- gaseous SbMe: PBE0-D3(BJ) Sb-L bond length (L bound through C) 2.163 angstrom, q(Sb) of the central atom, IAO 0.21 e, q_Bader(Sb), central atom 0.33 e
- gaseous Sb(vinyl)Cl2: PBE0-D3(BJ) Sb-L bond length (L bound through C) 2.118 angstrom, Sb-L bond length (L bound through Cl) 2.350 angstrom, q(Sb) of the central atom, IAO 0.98 e, q_Bader(Sb), central atom 1.46 e